Simulation summary

compound & space group & functional & result \\
\hline
Sc-Zn compound Sc₃Zn₄ & I4/mmm & MACE-MPA-0 (machine-learned potential) & elastic stiffness coefficient c44 49.95 GPa; VRH Poisson's ratio 0.270; vL (polycrystal) 4.703 km/s; speed of sound (shear waves, polycrystal) 2.639 km/s; ΘD (elastic) 331.7 K \\
GeBiTe₃ & P3̄1m & MACE-MPA-0+D3(BJ) (machine-learned potential) & elastic stiffness coefficient c44 17.26 GPa; VRH Poisson's ratio 0.297 \\
Sn₃Ge₇C₆ & R3m & MACE-MPA-0 (machine-learned potential) & elastic stiffness coefficient c44 4.71 GPa; VRH Poisson's ratio 0.405 \\
Li₂GeF₆ & R3 & PET-MAD-S 1.6 (machine-learned potential) & elastic stiffness coefficient c44 19.63 GPa; VRH Poisson's ratio 0.236; vL (polycrystal) 4.666 km/s; speed of sound (shear waves, polycrystal) 2.741 km/s; ΘD (elastic) 411.6 K \\